We ran MEAM (force field) on orthorhombic Mg₅Y (Cmmm) and found that its V/N is 24.1 Å3/atom. When monoclinic Si₅Se₇ (C2/m) is calculated with DFT-LDA, the V/N is 20.1 Å3/atom.